{"formula": "Sn5GeS6", "case": "two-dimensional (2D) nanosheet", "xc": "PBEsol", "alloy formation energy referenced to the corresponding GeS and SnS sheets [meV atom⁻¹]": 3.792}